Calculated properties

r2SCAN meta-GGA predicts that RbKFe4O7 (P63mc) has a volume of 15.1 Å³ per atom.
r2SCAN+rVV10 predicts that CsRbO (C2/m) has a density of 4.35 g/cm³ and a cohesive energy of 2.62 eV/atom.